Calculated properties

The calcium self-interstitial (Ca_i) in beta-Ca2SiO4 (space group P21/c) (in the growth that favours it most) was studied in r²SCAN with HSE06 band edges, where its formation energy with Fermi level in mid gap equals 2.63 eV. A vacancy on the copper sublattice (V_Cu) in Cu2MgSnTe4 (space group I-4) (site 2c at 0 0.5 0.25) was studied in r²SCAN+rVV10 with HSE06 band edges, where its transition level above valence band (0/-1) equals 0.05 eV and its transition level below conduction band (0/-1) equals 0.66 eV. Within HSE06 hybrid DFT, the BaY2S4 (0 0 1) surface (space group Pnma) (outermost layer S, subsurface BaS, from the bulk band edges) is found to have an electron affinity of 3.51 eV. The random-alloy phase of Pb0.057Ge0.943Te (space group R3m) was studied in r²SCAN+rVV10, where its mixing energy equals 7.5 meV/atom, its interaction parameter equals 0.279 eV per shared site, its density equals 6.23 g/cm³ and its volume above Vegard's law equals 0.6 %.